Simulation summary

[rev-vdW-DF2] adsorbed CH3C(O)2CHC(CH2)O on Mo(111) (remark: this method missed its lab check): formation energy referenced to gas-phase CH4, H2O and H2 = 1.89 eV
[DFT (LDA)] polar Pca2₁ phase of HfO2 with 6.25 cat.% Gd and compensating vacancies on 1.56% of O sites, ε_biax = -1%, (111) film, one Hf30Gd2O63 SQS, monodomain, axes: 1 long, 3 along P (P = 0 in fluorite) (remark: not checked against measurements): C44 = 91 GPa, C55 = 92 GPa, C66 = 131 GPa
[LAK on r2SCAN geometries] F-43m InP containing 6.1×10²⁰ cm⁻³ of Cd_In defects (3.12% of In sites), periodically arranged neutral impurities, cell dimensions from r2SCAN+rVV10 for the undoped crystal, no spin-orbit interaction (remark: not checked against measurements): ratio of doped to pristine band group velocity at the Fermi level, with supercell folding corrected for = 0.98, unfolded spectral weight at the Fermi level = 91 %, relative Cd weight in the band's Fermi-surface states = 3.1 %, Fermi-surface band character from the original atom on the dopant site, before substitution = 0.8 %
[r2SCAN-D4//ωB97X-D3(BJ)] gas-phase dissociative electron attachment e⁻ + GaH2Me → GaH2⁻ + CH3 (remark: not checked against measurements): thermodynamic energy threshold E_thr at 0 K = 1.88 eV
[DFT-r2SCAN] interstitial N at the coincidence interface of Si-terminated CoSi2(111) with Si-terminated 3C-SiC(111), one solute atom per 1.10 nm², matched at 9:13 surface cells, rotated by 13.9°, SiC strained by 1.5% and 1.5% (remark: not checked against measurements; an idealized interface, with no sites tried inside the SiC): free surface segregation energy, bulk CoSi2 interstitial site → CoSi2 fracture surface (negative when surface-bound) = -1.34 eV
[DFT-r2SCAN] polar orthorhombic (Pca21) HfO2 with La on 6.25% of the cation sites and Nb on 6.25% of the cation sites, ε_biax = 0%, (001) film, one Hf28La2Nb2O64 SQS, monodomain, axes: 1 long, 3 along P (P = 0 in fluorite) (remark: not checked against measurements): piezoelectric coefficient e33 = -1.50 C/m², piezoelectric coefficient e31 = -2.33 C/m², piezoelectric coefficient e32 = -1.55 C/m², piezoelectric coefficient e15 = -0.36 C/m², piezoelectric coefficient e24 = 0.67 C/m²
[rev-vdW-DF2//r2SCAN+rVV10] Hf(NMe2)4 adsorbed on Si0.5Ge0.5(100)-(2×1), with one H on each dimer atom, 0.82 intact molecules per nm² (remark: not checked against measurements; one random arrangement of the alloy): ΔE_ads (negative means binding) = -0.62 eV
[r2SCAN+rVV10] a-TiO2, one Ar atom, static, min.-energy site, 1 cell, d(center–nearest atom) = 2.34 Å in pristine glass, min. contact d(Ar···O) = 2.63 Å (remark: a learned potential made the glass): Bader charge on Ar = -0.01 e, largest shift in position of a host atom = 0.30 Å, glass strain energy = 0.39 eV
[harmonic transition-state theory on r2SCAN+rVV10//rev-vdW-DF2] cyclo[C(CH2CH3)(SiCl2)CHCHCHCH](a) → cyclo[C(CH2CH3)(SiCl)CHCHCHCH](a) + Cl(a) step on a CoSi2(111) slab with Si termination (remark: the same calculation in rev-vdW-DF2 missed its lab check on barriers): log10(k_1/s⁻¹), forward step, T = 200 °C = 8.5, log10(k_1/s⁻¹), forward step, T = 300 °C = 9.4, log10(k_1/s⁻¹), forward step, T = 400 °C = 10.1, lg(k_rev/s⁻¹) at 300 °C, site-normalised, unit coverages = 9.5
[rev-vdW-DF2//r2SCAN+rVV10] clean p(2×2)-reconstructed Ge(100) surface with buckled dimers, etch step (*Ge)2(*GeF)GeF → the surface without it + GeF2(g) (GeF2 leaving, with its neighbour's F; once the site has reacted with 1 F2), in-plane supercell area: 1.28 nm2 (remark: not checked against measurements; for the first to leave a perfect terrace; it's only for a move to another site): energy of reaction to the adsorbed products, desorption energy not included = 1.42 eV
[r2SCAN-D4//ωB97X-D3(BJ)] dissociative electron capture by gaseous MnF4 to give MnF3⁻ and atomic fluorine (remark: not checked against measurements): thermodynamic energy threshold E_thr at 0 K = 0.21 eV
[r2SCAN+rVV10] pristine (100) surface of TiN, RuO4 adsorbed on a full inhibitor layer of HCOOH (bound by HCOOH → CHO2* + ½ H2; 5.6 per nm²), 1.78 nm² periodic slab model (remark: not checked against measurements; its electronic state is in doubt; the adsorbed precursor is ionized, so this holds only at about one per cell): adsorption energy for molecular (undissociated) adsorption, negative if favourable = -0.96 eV